formula, symmetry, system, functional, remark, phonon thermal conductivity at 200 K [W/m-K], phonon thermal conductivity at 400 K [W/m-K], phonon thermal conductivity at 600 K [W/m-K]
alpha-Al2O3, R-3c, "H on O's site, charge -2, 1 unpaired electron, H relaxed off the site, like an interstitial beside a vacancy, no free-carrier scattering, 1e20 defects/cm³, averaged over directions", r2SCAN + T-matrix and Boltzmann transport, this method missed its lab check on dopants that give free carriers; the defect's scattering is probably a little low; leaves out scattering by the defect's spin or reorientation, 38.4, 19.6, 13.9
beta-Si3N4, -, "substitutional K impurity at the Si site (K_{Si}), defect charge -3, off-center K resembling an interstitial next to a vacancy, scattering by free carriers excluded, 1e20 defects per cm³, mean over crystal directions", PBEsol (partly with r2SCAN force constants) + T-matrix and Boltzmann transport, "the same calculation in r2SCAN missed its lab check on dopants that give free carriers; the defect's scattering is probably a little low; this method makes the pure crystal's conductivity far too high; rough, as a distortion around the defect is nearly unstable", 86.9, 51.2, 38.0
MgO, "Fm-3m, #225", "substitutional Cr impurity at the Mg site (Cr_{Mg}), 1×10^20 uncharged defects per cm³, each with 4 unpaired electrons", PBEsol (partly with r2SCAN force constants) + T-matrix and Boltzmann transport, the same calculation in r2SCAN missed its lab check; leaves out scattering by the defect's spin or reorientation; may not be converged in the phonon mesh; sensitive to a small gap between the defect's levels, 64.4, 33.1, 21.6
β-SiC, -, "substitutional Cr impurity at the Si site (Cr_{Si}), charge state +1, 1 unpaired electron, free-carrier scattering neglected, defect concentration 1 × 10²⁰ cm⁻³", r2SCAN + T-matrix and Boltzmann transport, this method missed its lab check on dopants that give free carriers; the defect's scattering is probably a little low; leaves out scattering by the defect's spin or reorientation; may not be converged in the phonon mesh, 442, 211, 144